Calculations on TaNbCN (space group No. 123) with r2SCAN yield a volume of 10.9 A^3/atom. Calculations on ruthenium cobalt nickel silicide (RuCo2NiSi8) (space group No. 160) (-3% [11-20] uniaxial strain) with r2SCAN yield a cell parameter a of 3.799 Å, a c-axis length of 38.54 Å, a theoretical density of 5.326 g/cc, a mean nearest-neighbour (NN) spacing of 2.289 Å, a shortest Si–X distance (X in the first shell) of 2.233 Å and a distance from Si to its farthest first-shell neighbor of 2.828 Å. Calculations on AuCu3-type ScPd3 with PBEsol yield an incompressibility of 173 GPa. Calculations on BaCaTi2O6 (space group P4mm) with SCAN (remark: doubtful: it includes the strain energy of another functional's geometry) yield an enthalpy of formation of -3.45 eV per atom. Calculations on manganese iron germanide (Mn5FeGe2) (space group No. 38) (strained +4.5% in shear between [100] and [010]) with WC yield a net spin moment of 1.12 μ_B/atom. Calculations on zirconium tantalum carbide (ZrTa2C3) (space group No. 164) with SevenNet-0 (machine-learned potential) yield a volume of 11.8 A^3/atom. With MACE-MPA-0 (machine-learned potential), we obtain for ScB2Sb3 (space group No. 187) (remark: doubtful: it includes the strain energy of another functional's geometry) an enthalpy of formation of 0.40 eV per atom. With PBEsol, we obtain for AlB2-type ScB2 an in-plane ρλ product of 9.063 10⁻¹⁶ Ω m² and a c-axis resistivity–mean free path product of 10.88 10⁻¹⁶ Ω m². With GFN1-xTB (tight binding), we obtain for W2SSe3 (space group No. 164) (P-3m1 configuration, 5% heteroatomic pairs) an E_rel (reference: P-3m1 ordering, 20% unlike pairs) of 2.895 meV per atom. Calculations on intermetallic Fe2CoNi (space group No. 38) with PBEsol yield a net spin moment of 1.90 μ_B/atom. With MACE-MPA-0 (machine-learned potential), we obtain for CrTiSiN (space group R3m) (-2% biaxial strain in the (0001) plane) a volume of 11.1 A^3/atom. Calculations on ScPbPI2 (space group No. 187) with r2SCAN+rVV10 yield a harmonic mean of the directional hole effective masses of 1.061 m0.